With r2SCAN meta-GGA, we obtain for AlGeTe (space group #166) a formation enthalpy of -0.35 eV per atom.
With r2SCAN meta-GGA, we obtain for CdZnS2 (space group I-42d) a formation enthalpy of -0.89 eV per atom.
Calculations on Y5Ge3C (space group C2/m) (no spin) with r2SCAN meta-GGA yield a formation enthalpy of -0.86 eV per atom.
With r2SCANh, we obtain for Sr15PbGe16O48 (space group Fm-3m) a formation enthalpy of -2.39 eV per atom.
Calculations on Cs$_3$Zn$_2$F$_7$ (space group #139) with r2SCAN meta-GGA yield a formation enthalpy of -2.80 eV per atom.
Calculations on Mg$_2$V$_2$O$_7$ (space group #15) with r2SCAN meta-GGA yield a formation enthalpy of -2.77 eV per atom. Experimentally, Mg2V2O7 (triclinic, P-1) has a formation enthalpy of -2.672 eV/atom (298 K).
With r2SCAN+rVV10, we obtain for Ag$_2$CdGeS$_4$ (space group #31) a formation enthalpy of -0.43 eV per atom.
Calculations on PdIn$_{31}$Te$_{16}$Se$_{32}$ (space group #1) with r2SCAN+rVV10 yield a formation enthalpy of -0.55 eV per atom.
Calculations on HfRhGa (space group #189) with r2SCAN meta-GGA yield a formation enthalpy of -0.88 eV per atom.
Calculations on TbAlSi$_2$O$_7$ (space group #14) with r2SCAN+rVV10 yield a formation enthalpy of -3.40 eV per atom.
Calculations on MgP$_2$ (space group #33) with r2SCAN meta-GGA yield a formation enthalpy of -0.48 eV per atom.
With r2SCAN+rVV10, we obtain for Ag2S3 (space group Fdd2) a formation enthalpy of 0.02 eV per atom.